Calculated properties

[PBEsol] VTi3O8 in Cmmm, no. 65, under biaxial strain of +1.2% in the (100) plane: a-axis lattice constant = 6.433 Å, b = 6.572 Å, lattice parameter c = 5.898 Å, volumetric mass density = 4.296 g/cm³, mean NN distance = 1.935 Å, minimum first-shell distance around Ti = 1.943 Å
[PBEsol] TiHfSr2O6 in Amm2, no. 38, under biaxial strain of -2% in the (001) plane: a-axis lattice constant = 7.762 Å, b = 5.581 Å, lattice parameter c = 5.832 Å, volumetric mass density = 6.541 g/cm³, mean NN distance = 2.056 Å, minimum first-shell distance around Ti = 1.848 Å
[PBEsol] BiSrSbO6 in P312, no. 149: a-axis lattice constant = 5.445 Å, lattice parameter c = 5.357 Å, volumetric mass density = 6.209 g/cm³, mean NN distance = 2.083 Å, minimum first-shell distance around Bi = 2.118 Å, longest Bi–X distance (X = first-shell neighbor) = 2.118 Å
[PBEsol] Zr2Hf5C7 in I4/mmm, no. 139: a-axis lattice constant = 3.270 Å, lattice parameter c = 32.35 Å, volumetric mass density = 11.12 g/cm³, mean NN distance = 2.303 Å, minimum first-shell distance around C = 2.293 Å, longest C–X distance (X = first-shell neighbor) = 2.326 Å